orthorhombic BeMgF4 (space group Cmcm) by r²SCAN+rVV10 => mean atomic volume 10.3 Å^3/atom
hexagonal Ru5Si (space group P-62m), (0001)-oriented surface by DFT (r2SCAN) => surface energy σ 2.15 J/m²
tetragonal GaBiO3 (space group P4mm) by r²SCAN+D4 => magnetic moment per atom 0.00 μB/atom
stannite GaZn2CuS4, (102)-oriented surface, slab: large by the study of adsorption in HSE06 (starting from r²SCAN's structures) => E_ads of CO (HSE06) -0.53 eV
YPd2Si (space group Pnma), (111) surface by DFT-PBEsol => WF 3.82 eV
B3ON2F (space group Cc) by r²SCAN+rVV10 => formation enthalpy -1.97 eV per atom
monoclinic ScOF (scandium oxyfluoride) (space group C2/m) by r²SCAN+rVV10 => formation enthalpy -4.01 eV per atom
tetragonal AlZnTi2 (space group P4/mmm), (203)-oriented surface by DFT-PBEsol => WF 4.25 eV
tetragonal PbCa12O13 (space group I4/m) by hybrid DFT (HSE06) => calculated E_g 3.09 eV
Bi2O(SeO3)(SeO4) (space group P21/c) by HSE06+D3 => formation enthalpy -0.91 eV per atom
trigonal Ga2GeTe2 (space group P-3m1), (10-12)-oriented surface by r²SCAN+rVV10 => surface energy σ 0.68 J/m²
orthorhombic Cd2HgTe2Se (space group Cmc2_1) by r²SCAN+rVV10 => formation enthalpy -0.44 eV per atom